DFT results

When Mo$_2$WHf$_2$C$_5$ in R$\bar{3}$m (-3% biaxial strain in the (0001) plane, other dimensions held) is calculated with GGA-PBEsol, the density of states within about 0.2 eV of the Fermi level is 0.458 states/eV per atom, the energy relative to the unstrained cell is 48.79 meV/atom and the mean in-plane stress, positive in tension is -24.81 GPa.
We ran r2SCAN meta-GGA on PbHgMn$_2$ in P4/mmm (remark: not the ground state) and found that its density of states within about 0.2 eV of the Fermi level is 0.542 states/eV per atom, its mean Fermi velocity is 6.044 10⁵ m/s, its spin polarisation near the Fermi level is -44.53 % and its largest spin moment on one atom is 4.172 μB.
We ran GGA-PBE on SnNbS$_3$Se in P3m1 and found that its density of states within about 0.2 eV of the Fermi level is 0.375 states/eV per atom.
We ran GGA-PBE on SnCd3Se2Te2 in C2/m and found that its density of states within about 0.2 eV of the Fermi level is 0.124 states/eV per atom.